With DFT (r2SCAN), we obtain for the (001) surface of Nb2Sn [I4/mmm] (9.1 Å film) a near-Fermi-level density of states (DOS, window half-width ≈ 0.2 eV) of 0.884 states/eV per atom.
Calculations on the (100) surface of SrRu2Ge2 [I4/mmm] (thickness t = 6.4 Å) with DFT-PBEsol yield a near-Fermi-level density of states (DOS, window half-width ≈ 0.2 eV) of 0.720 states/eV per atom.
Calculations on a (110) thin film of Hf2Pt3Pd (ca. 7 Å thick, outermost palladium exchanged for gold) with v2-sregTM (remark: doubtful) yield a near-Fermi-level density of states (DOS, window half-width ≈ 0.2 eV) of 0.492 states/eV per atom.
Calculations on the (101) surface of Ir2PdGa3 [P4/mmm] (thickness t = 11.2 Å) with hybrid DFT (HSE06) yield a near-Fermi-level density of states (DOS, window half-width ≈ 0.2 eV) of 0.239 states/eV per atom.